First-principles data

According to r2SCAN, GaSc5N6 (Amm2) (-1.5% biaxial strain in the (001) plane, other dimensions held) has a hole mass (harmonic mean over directions) of 0.387 m_e, an energy relative to the unstrained cell of 8.170 meV/atom and a mean in-plane stress, positive in tension of -6.356 GPa.
According to PBEsol, ilmenite-type CdSnO₃ (-0.5% biaxial strain in the (0001) plane) (remark: doubtful) has a hole mass (harmonic mean over directions) of 2.396 m_e.
According to r2SCAN, trigonal InGa₅P₃As₃ (P3m1, No. 156) (at 1.5 GPa) has a hole mass (harmonic mean over directions) of 0.194 m_e.
At the LDA level, monoclinic Os₂P₂NF (Pc, No. 7) (remark: doubtful: the gap is so narrow that the bands may be inverted) shows a hole mass (harmonic mean over directions) of 0.636 m_e.
At the PBEsol level, monoclinic NaLiAg₂In₄S₈ (C2, No. 5) (+4.5% biaxial strain in the (001) plane) shows a hole mass (harmonic mean over directions) of 0.452 m_e, an energy relative to the unstrained cell of 21.27 meV/atom and a mean in-plane stress, positive in tension of 3.148 GPa.
According to PBEsol, rhombohedral Mg₂CdZn₂O₅ (R3m, No. 160) (+1.5% uniaxial strain along [0001]) has a hole mass (harmonic mean over directions) of 0.680 m_e, an energy relative to the unstrained cell of 1.486 meV/atom and a uniaxial stress, positive in tension of 2.670 GPa.
According to PBEsol, cubic BaSrHf₂O₆ (Fm3̄m, No. 225) (remark: doubtful) has a hole mass (harmonic mean over directions) of 1.194 m_e.
According to r2SCAN, orthorhombic Pb₂HfTiO₆ (Pmm2, No. 25) (remark: doubtful) has a hole mass (harmonic mean over directions) of 0.563 m_e.